Sr4GeI4 (space group C2/m); r²SCAN+rVV10; density: 4.28 g/cm^3; decomposition energy ΔEd (compound minus competing phases): -18 meV atom⁻¹; energy of cohesion: 3.54 eV atom⁻¹